Simulation summary

* orthorhombic HfZr2TiSi4 (space group Pmm2), P = 12 GPa: SCAN D(E) averaged from about 0.2 eV below to about 0.2 eV above E_F 0.423 states/eV per atom
* hexagonal ZrSe2 (space group P6_3/mmc): SCAN (remark: doubtful) D(E) averaged from about 0.2 eV below to about 0.2 eV above E_F 0.119 states/eV per atom